formula & symmetry & case & theory & remark & ΔE$_{sub}$ [eV] \\
\hline
cubic BaFeO$_{3}$ & - & Sn atom occupying a Fe lattice site, 1 in 8 & WC & doubtful: it includes the strain energy of another functional's geometry & -0.19 \\
alpha-O$_{4}$Sr$_{2}$V & I4/mmm, No. 139 & Lu atom occupying a Sr lattice site, 1 in 10 & DFT-PBEsol & - & -0.65 \\
orthorhombic rubidium copper hafnium telluride Rb$_{2}$Cu$_{2}$HfTe$_{4}$ & C222, No. 21 & Bi atom occupying a Te lattice site, 1 in 16 & DFT-HSE06 & - & 2.12 \\
Sc4AsS2 & P21/m & Ge substituting for As, 1 in 4 & r2SCAN+D3(BJ) & - & 0.97 \\
monoclinic barium strontium calcium telluride Ba$_{2}$SrCaTe$_{4}$ & P2/m, No. 10 & Br atom occupying a Te lattice site (next to 3 Ba, 2 Ca and 1 Sr), 1 in 16 & SevenNet-l3i5 (machine-learned potential) & - & -0.93 \\
tetragonal Ta-Pd compound TaPd & P4/nmm, No. 129 & Mn atom occupying a Pd lattice site, 1 in 16 & r2SCAN+rVV10 & - & 1.56 \\
cubic rubidium lithium aluminum hydride Rb$_{2}$LiAlH$_{6}$ & Fm-3m, No. 225 & Ba atom occupying a Rb lattice site, 1 in 8 & DFT-HSE06 & - & -0.29 \\
Ta2Ru & P-3m1 & Ti substituting for Ta (next to 5 Ru and 3 Ta), 1 in 24 & DFT-PBEsol & - & -0.43 \\
LiAgGa2Se4 & I-4 & Te substituting for Se, 1 in 20 & MS-PBEl & doubtful: it includes the strain energy of another functional's geometry & 0.49 \\
ZrPS & C2/m & Br substituting for S, 1 in 10 & DFT-r2SCAN & - & 0.27 \\
triclinic F$_{5}$Li$_{3}$OV & P1, No. 1 & Fe atom occupying a vanadium lattice site, 1 in 4 & DFT-HSE06 & doubtful: the cell isn't fully relaxed & 4.92 \\
YScZn6 & P4/mmm & Cu substituting for Zn (next to 8 Zn), 1 in 24 & DFT-r2SCAN & - & -0.04 \\
K2LiGaAs2 & Cmce & Zn substituting for Ga, 1 in 4 & vdW-DF2 & doubtful: it includes the strain energy of another functional's geometry & 0.39 \\
orthorhombic yttrium tantalum oxide Y$_{3}$TaO$_{7}$ & Cmcm, No. 63 & Sr atom occupying an Y lattice site (8-fold site), 1 in 12 & DFT-r2SCAN & doubtful: the cell's symmetry or starting geometry may have kept it from a lower structure & 4.05 \\
trigonal Mg-Sc-Ni compound MgScNi & P31m, No. 157 & Co atom occupying a Ni lattice site (9-fold site), 1 in 9 & mBEEF & doubtful: it includes the strain energy of another functional's geometry & 0.66 \\
L12 FePt$_{3}$ & - & Zr atom occupying a Fe lattice site, 1 in 8 & DFT-HSE06 & not the ground state; doubtful: it includes the strain energy of another functional's geometry & -3.00 \\
Sc5Ga2Te & Fmmm & Si substituting for Ga, 1 in 8 & SevenNet-0 (machine-learned potential) & - & -0.51 \\
hexagonal niobium molybdenum selenide NbMo$_{3}$Se$_{8}$ & P-6m2, No. 187 & S atom occupying a Se lattice site (site 2 of 4), 1 in 24 & rev-vdW-DF2 & - & -0.47 \\
Cu2HgSiS4 & Pmn21 & Mo substituting for Si, 1 in 4 & PET-OMat-S (machine-learned potential) & - & 1.34 \\
AlB2-type tantalum diboride & P6/mmm, No. 191 & vanadium atom occupying a Ta lattice site, 1 in 8 & TM & - & -0.16 \\
Ni2AuIn & P4/mmm & Ag substituting for Au, 1 in 8 & SevenNet-0 (machine-learned potential) & doubtful: it relaxed to a cell whose proportions differ from the given one's by over 8% & 0.35 \\
trigonal Hf-Rh-Cu-Al compound Hf$_{3}$RhCu$_{2}$Al$_{3}$ & P31m, No. 157 & Fe atom occupying a Rh lattice site, 1 in 6 & DFT-PBEsol & - & 1.46 \\
hexagonal tantalum chromium boride Ta$_{2}$CrB$_{6}$ & P6/mmm, No. 191 & Al atom occupying a B lattice site (site 1 of 2), 1 in 24 & BEEF-vdW & doubtful: it includes the strain energy of another functional's geometry & 4.49 \\
CGaTa$_{2}$ MAX phase & - & Zn atom occupying a Ta lattice site, 1 in 16 & MACE-MPA-0 (machine-learned potential) & - & 2.48 \\